First-principles data

When HfCp2Me2 adsorbed on α-cristobalite SiO2(101) with 4.9 single silanols per nm² (intact molecule, surface coverage 0.61 nm^-2) is calculated with r2SCAN+rVV10, the E_def(surface) is 0.13 eV, the distortion energy of the adsorbate, E_dist,ads is 0.01 eV, the interaction energy of the strained adsorbate and surface in the distortion/interaction analysis is -1.00 eV and the non-local van der Waals contribution to the adsorption energy is -0.47 eV.